Simulation summary

When an O atom (bonded to 3 In and 1 Zn; 2.88 Å from the defect) at interstitial H (charge -1; as H on metal; nearest metals Zn at 1.6 Å, In at 1.9 Å, Zn at 2.4 Å, Zn at 3.1 Å and Zn at 3.4 Å) in indium zinc oxide (amorphous, 1 In per 3 Zn) is calculated with LAK on r2SCAN geometries (remark: such values missed their lab check; a learned potential made the glass; usually not the lowest form at this charge), the quadrupole coupling C_Q of ¹⁷O is 2.06 MHz. When the gas-phase reaction Mo(MeCp)(CO)(NO) + C6H5OH → MoH(OC6H5)(MeCp)(CO)(NO) (second reactant: a molecular model of a phenolic hydroxyl; surface modeled: an oxidised carbon mask, or a resist) is calculated with ωB97X-D3(BJ), the activation entropy at 298 K and 1 bar (from separated reactants, singlet path) is -189.6 J/(mol K) and the zero-point contribution to the activation enthalpy (from separated reactants, singlet path) is -9.4 kJ/mol. When an In atom (bonded to 6 O; 2.69 Å from the defect) at interstitial H (charge -1; as a hydroxyl; nearest metals Zn at 2.6 Å, In at 2.7 Å, Ga at 2.8 Å, In at 2.9 Å and In at 2.9 Å) in amorphous In-Ga-Zn-O (In:Ga:Zn = 5:1:6) is calculated with HSE06 on r2SCAN geometries (remark: such values missed their lab check, which had only other elements; a learned potential made the glass; it may ionize in a larger cell; metals trap two of the electrons, and in HSE06 such forms are almost never as stable as charge +1), the quadrupole coupling C_Q of ¹¹⁵In is -121 MHz. We ran DFT-r2SCAN on the 11 O atoms (those within 4 Å of the defect) at an O vacancy (charge +2; the missing O was bonded to 3 In; nearest metals In at 2.5 Å, In at 2.6 Å, In at 3.0 Å, Zn at 3.2 Å and Zn at 3.4 Å) in amorphous In-Ga-Zn-O (In:Ga:Zn = 3:1:2) (remark: not checked against measurements; a learned potential made the glass; without the cell's charged background, about 0.2 eV higher per unit of positive charge) and found that its mean initial-state O 1s binding-energy shift (relative to the same atoms without the defect) is -0.06 eV. When interstitial Fe in Dy2O3 (Ia-3) is calculated with DD-RSH-CAM (remark: a lower state may be missing; less sure for a partly filled d or f shell; a charge may not be stable; the carriers may be the host's own; the host's gap may be too wide; this method missed its lab check), the transition level above valence band (+4/+3) is 0.22 eV and the transition level below conduction band (+4/+3) is 6.51 eV. When the Ge-Ge bond scission of the Ge model cluster Ge(GeH₃)₃-GeH₃ by H₃O⁺-mediated acid hydrolysis in water (microsolvated by 3 additional H2O, c(etchant) = 1 mol/L, direct path without an adduct) is calculated with r2SCAN-D4/SMD//B3LYP-D4 (remark: this method missed its lab check; the change with temperature is unreliable; ωB97M-V's barriers for Ge and SiGe are far above those from measured etch rates), the log10 of the Eyring rate per bond in s⁻¹ (80 °C, 1 mol/L of etchant) is -15.8 and the log10 of the Eyring rate per bond in s⁻¹ (160 °C, 1 mol/L of etchant) is -12.1. We ran HSE06 (partly with r2SCAN force constants) + T-matrix and Boltzmann transport on a Hf_Mg center in magnesium monoxide (charge state +1, 1 unpaired electron, free-carrier scattering neglected, defect concentration 1 × 10²⁰ cm⁻³) (remark: the same calculation in r2SCAN missed its lab check on dopants that give free carriers; the defect's scattering is probably a little low; leaves out scattering by the defect's spin or reorientation) and found that its reduction of the lattice thermal conductivity at 300 K is 37 % and its added thermal resistivity at 300 K is 11 m K/kW. We ran DD-r2SCAN on a La_Hf-Ta_Hf pair in hafnium zirconate (Pc, monoclinic) (ordered phase of the alloy, minimum-energy defect configuration at each q) (remark: the spin is unsure; not checked against measurements) and found that its lowest principal value of the elastic dipole (positive if it expands the crystal) (charge -2, Fermi level at the valence band top) is 12.5 eV, its middle principal value of the elastic dipole (positive if it expands the crystal) (charge -2, Fermi level at the valence band top) is 16.6 eV and its highest principal value of the elastic dipole (positive if it expands the crystal) (charge -2, Fermi level at the valence band top) is 30.8 eV. When an Al_In-Al_In pair in bixbyite diindium trioxide (charge +1, spin 1/2, on the In site with 6 O at a mean 2.18 Å and the In site with 6 O at a mean 2.19 Å, about C1 symmetry, nucleus: In with 6 O at 2.17 to 2.22 Å, 3.88 Å from the atom with the most spin) is calculated with DD-PBE0 on HSE06 geometries, the quadrupole coupling eQVzz/h of ¹¹⁵In is 176 MHz and the net spin on the atom (in its Voronoi cell) is 0.001 electrons. When the reactant adduct in the vapor-phase ligand-exchange step BCl(CH₃)₂ + Al(CH₃)₃ → B(CH₃)₃ + Al(CH₃)₂Cl (singlet spin state) is calculated with ωB97X-D3(BJ), the B-Cl distance (bond that the reaction breaks) is 1.82 Å, the B-Cl Mayer bond order (bond that the reaction breaks) is 1.07, the Al-C distance (bond that the reaction breaks) is 1.97 Å, the Al-C Mayer bond order (bond that the reaction breaks) is 1.00, the B-C distance (bond that the reaction forms) is 3.02 Å and the B-C Mayer bond order (bond that the reaction forms) is 0.06. We ran r2SCAN + transition-state theory with a kT/h prefactor on a germanium dangling bond back-bonded to three germanium atoms near the interface of GeO₂ with Ge(110) (0.8 Å into the Ge from interface 2, total charge 0, reaction: Ge• + H2 → Ge-H + H) (remark: one path at one site in one model; the released atom ends up bonded, not free; not checked against measurements) and found that its log10 of the zero-point-corrected forward rate per second (at 125 °C) is -1.1, its log10 of the zero-point-corrected forward rate per second (at 400 °C) is 4.8, its log10 of the zero-point-corrected reverse rate per second (at 125 °C) is 4.2 and its log10 of the zero-point-corrected reverse rate per second (at 400 °C) is 8.0. When a Cl_O-Si_Al pair in sapphire (aluminum(III) oxide) (charge -1, spin 1/2, about C1 symmetry, nucleus: Cl with 3 Al at 2.13 to 2.22 Å, part of the defect, 2.71 Å from the atom with the most spin) is calculated with PBEsol on HSE06 geometries (remark: the sign means little, as η is near 1), the quadrupole coupling eQVzz/h of ³⁵Cl is 15.5 MHz. When tantalum trialuminide (I4/mmm, tetragonal) (D0₂₂, [001] uniaxial compression, all other stress components zero) is calculated with DFT-r2SCAN, the transverse strain (along [100], at 0.8% compressive strain) is 0.1 %, the transverse strain (along [100], at 2% compressive strain) is 0.3 %, the transverse strain (along [100], at 4% compressive strain) is 0.7 %, the transverse strain (along [100], at 6% compressive strain) is 1.2 %, the transverse strain (along [100], at 8% compressive strain) is 1.8 % and the transverse strain (along [100], at 10% compressive strain) is 2.5 %. When the reactant complex (RC) for Ti(CH₃)Cl₃ + (CH₃)₃CNH₂ → Ti((CH₃)₃CNH)(CH₃)Cl₂ + HCl (protolysis, gas phase) (singlet spin state) is calculated with ωB97X-D3(BJ), the H-Cl distance (bond that the reaction forms) is 2.57 Å and the H-Cl Mayer bond order (bond that the reaction forms) is 0.02. When a single interstitial Nb atom in a-Ti₄₇N₃₃O₂₀ (inserted into the largest voids, then relaxed, average over sites) is calculated with DFT-r2SCAN (remark: this method missed its lab check; a learned potential made the glass; other atoms move most in some hops; the glass settled further at some sites; single hops understate the barrier to diffusion), the barrier of the easiest single hop is 1.39 eV and the solution energy at the easiest hop's saddle (against bulk Nb) is 1.93 eV. We ran r2SCAN molecular dynamics on one impact of a neutral 35 eV Ar atom on bare (0001) face of Ru (θi = 0° from the normal, aim point 0.1 Å off the topmost Ru, impact parameter b = 0.10 Å (top Ru) and 1.48 Å (Ru, 2.0 Å deep), T_slab = 0 K, depth = 0 at the topmost host atom, positive downward) (remark: one trajectory, not a mean) and found that its kinetic energy of the projectile (at 1 fs) is 35.03 eV, its kinetic energy of the projectile (at 6 fs) is 34.99 eV, its kinetic energy of the projectile (at 11 fs) is 34.88 eV, its kinetic energy of the projectile (at 16 fs) is 33.83 eV, its kinetic energy of the projectile (at 21.4 fs) is 20.36 eV and its kinetic energy of the projectile (at 25.1 fs) is 1.35 eV. When Li on Zn's site next to Li on Zn's site in InGaZnO4 (P2/m) (with its cations ordered, net spin 1 μB at charge +1 and 0 μB at charge 0) is calculated with DD-r2SCAN, the mass-weighted displacement ΔQ between the charge states (+1/0) is 4.31 amu^½ Å and the largest displacement of an atom between the charge states (+1/0) is 0.30 Å. We ran rev-vdW-DF2 on the reaction Ni(tmeda)(C2H5)Cl* + H* → Ni(tmeda)Cl* + C2H6* on Al-terminated NiAl(100) (tmeda: tetramethylethylenediamine) (remark: an earlier saddle may be higher) and found that its Ni-C distance in the transition state (breaking bond) is 2.92 Å, its C-H distance in the transition state (forming bond) is 1.49 Å, its magnitude of the transition state's imaginary frequency (rigid slab) is 1287 cm-1, its net Bader charge on the adsorbate in the transition state is -2.46 e and its zero-point correction to the forward barrier is -0.05 eV. When the etch step *Ga + *NH2 + HBr(g) → *Ga-Br + NH3(g) (HBr turning NH2 into NH3) on GaN(0001) surface with 3/4 ML NH₂ and 1/4 ML NH₃ atop the surface Ga atoms (surface unit cell of 1.05 nm²) is calculated with rev-vdW-DF2//r2SCAN+rVV10 (remark: not checked against measurements; the polar slab has an unscreened field), the reaction energy (from the separated reactants to the separated products, at the best site found) is -1.23 eV and the reaction energy (from the separated reactants to the adsorbed products, before desorption) is -0.69 eV. We ran PBEsol ΔSCF on r2SCAN+rVV10 geometries on a surface Hf atom (bonded to 6 O, and to Cl of the adsorbate; 1.3 Å below the adsorbate-free surface's top heavy atom; one of 3 alike) beside the adsorbed product of the step TiCl3* → TiCl2* + Cl* (earlier: TiCl4 dissociates at its bond to Cl) on pristine monoclinic HfO₂(1̄11) (adsorbed at an areal density of 0.76/nm²) (remark: its lab check passed, but had no case like this; its calibration, in a metal, may not carry over; the product may have lower forms; less sure for a transition metal in a compound) and found that its core-level Hf 4f7/2 binding energy (from the vacuum level of the adsorbate-free surface, calibrated to one measured line) is 21.49 eV. When a Sr_Ti center in rutile (titanium(IV) oxide) is calculated with DD-RSH-CAM, the transition level above valence band (0/-2) is 1.34 eV and the transition level below conduction band (0/-2) is 2.77 eV. We ran HSE06-D3//r2SCAN+rVV10 on CoCp2 adsorbed on bare Cu2O(111) (adsorbed without dissociation, 0.81/nm²) (remark: not checked against measurements; partly dissociated, with a bond stretched by over 18%; a dense layer's value rather than a lone molecule's; the surface is metastable, as it has a lower form) and found that its adsorption energy (negative if bound) is -1.84 eV. When Rh diffusion by exchange with a vacancy in columbium carbide (Fm3̄m, cubic) (substitutional on the Nb site, paired with V_Nb) is calculated with optB86b-vdW on r2SCAN geometries (remark: the same calculation in r2SCAN missed its lab check), the activation energy of diffusion at a fixed vacancy concentration is 4.23 eV. When the reaction vtms* → Si(CH3)2(CHCH2)* + CH3* on Al/Cu-terminated η2-CuAl(001) (axes b < c < a) (vtms: vinyltrimethylsilane, SiC5H12) is calculated with harmonic transition-state theory on rev-vdW-DF2 (remark: this method missed its lab check on barriers), the log10 of the forward rate constant in s⁻¹ (200 °C) is -3.9, the log10 of the forward rate constant in s⁻¹ (300 °C) is -1.0, the log10 of the forward rate constant in s⁻¹ (400 °C) is 1.0, the log10 of the backward rate constant in s⁻¹ (300 °C, per site at unit coverages) is -2.7 and the log10 of the reaction probability per collision from the gas (300 °C) is -4.7. We ran BEEF-vdW on rev-vdW-DF2 geometries on an ordered monolayer of the alcohol C8H18O (R-OH → RO* + H*, R = octyl, H* on a surface anion) on clean rutile SnO₂ (110) surface (coverage 4.66 molecules nm⁻², 2 per surface cell) (remark: not checked against measurements; sensitive to the slab's thickness; protons moved, so the layer isn't quite the equation's product) and found that its reaction energy per molecule (from the uncoated surface and the gas, negative if favourable) is -1.29 eV. When a Sb_Ga center in gallium(III) antimonide (spin magnetic moments of 1 and 0 μB in charge states +1 and 0, respectively) is calculated with DFT-r2SCAN (remark: one charge would lose its carrier to a band; such energies were too low in their lab check), the vertical emission energy if radiative (hole capture at charge 0) is 0.40 eV. We ran HSE06-D3(BJ)//r2SCAN+rVV10 on the ligand transfer F* + B(CH3)3 → CH3* + BF(CH3)2, which hands CH3 to a top Al atom (originally bonded to 4 F and 2 O) on amorphous AlOF (1.39 nm² cell) (remark: r2SCAN+rVV10 missed its lab check on barriers; includes a rearrangement after desorption; one site of one small amorphous model; the starting site has a lower form) and found that its overall barrier (largest rise from any state to a later one, desorption included) is 1.49 eV. We ran transition-state theory with Eckart tunneling on ωB97M-V//ωB97X-D3(BJ) on the reaction of MoOCl₂I₂ with HI to form MoOClI₃ and HCl in the gas phase (remark: this method missed its lab check on rates) and found that its log10 of the rate constant in cm³ molecule⁻¹ s⁻¹ (100 °C, high-pressure limit) is -21.3, its log10 of the rate constant in cm³ molecule⁻¹ s⁻¹ (200 °C, high-pressure limit) is -19.8, its log10 of the rate constant in cm³ molecule⁻¹ s⁻¹ (300 °C, high-pressure limit) is -18.7 and its log10 of the rate constant in cm³ molecule⁻¹ s⁻¹ (400 °C, high-pressure limit) is -18.0. We ran LDA on r2SCAN+rVV10 geometries on a shorted capacitor of polar (Pca21) Hf0.5Zr0.5O2 (001) between N-ended HfN(111) electrodes (8 cation planes thick, ordered alloy, rock-salt HfN strained to fit the film, abrupt single-domain model, polarization counted from cubic fluorite) (remark: not checked against measurements; the electrode is strained by up to 5.3%; an electrode reconstructed; sensitive to spin) and found that its out-of-plane electric field in the film (negative if it opposes the polarization) is -3.4 MV/cm. When F on O's site in wurtzite BeO (P63mc) (net spin 1 μB at charge -2 and 0 μB at charge -3, in a metastable form at charge -3) is calculated with HSE06 + one-dimensional multiphonon theory (remark: one charge is never the lowest (negative U); the repulsion is overstated; such values missed their lab check badly, and real capture can be far faster), the direct multiphonon capture cross-section at 300 K (electron capture at charge -2) is 2.3e-24 cm², the direct multiphonon capture cross-section at 450 K (electron capture at charge -2) is 9.6e-23 cm² and the direct multiphonon capture coefficient at 300 K (electron capture at charge -2) is 3.5e-17 cm³/s. We ran HSE06 ΔSCF on r2SCAN+rVV10 geometries on a Ti atom (in C12H21O5Ti; bonded to 2 O and 3 C, and to O of the surface) of the adsorbed product of the step O-Ti(C5Me5)(OMe)2* + O3 → O-Ti(OMe)2(C5Me5O3)* (earlier: Ti(C5Me5)(OMe)3 binds at O-H and loses OMe as MeOH) on (101) surface of α-cristobalite SiO₂ with a single-silanol density of 4.9 nm⁻² (adsorbed at an areal density of 0.61/nm²) (remark: not checked against measurements; the product may have lower forms; less sure for a transition metal in a compound) and found that its core-level Ti 2p3/2 binding-energy shift (relative to Ti bonded to 3 O and 5 C in gaseous Ti(C5Me5)(OMe)3) is 0.85 eV. We ran PBEsol ΔSCF on r2SCAN+rVV10 geometries on a surface Pd atom (bonded to 9 Pd, and to Si of the adsorbate; level with the adsorbate-free surface's top heavy atom; one of 2 alike) beside reacted SiH2I2 (split into SiH (on Pd), H (on Pd) and 2 × I (on Pd)) on Pd(111) (clean surface) (adsorbed at an areal density of 0.95/nm²) (remark: its lab check passed, but had no case like this; other products may be lower) and found that its core-level Pd 3d5/2 binding energy (from the Fermi level, calibrated to one measured line) is 335.70 eV and its core-level Pd 3d5/2 binding-energy shift (relative to the substrate's own line) is 0.62 eV.